Calculated properties

formula	symmetry	system	functional	remark	hole mass (harmonic mean over directions) [m_e]
Cs2BaO2	P-1, no. 2	-	DFT (PBEsol)	-	2.612
Mg2PbCl6	P-31m	+3% biaxial strain in the (0001) plane, other dimensions held	HSE06 hybrid DFT	doubtful	0.934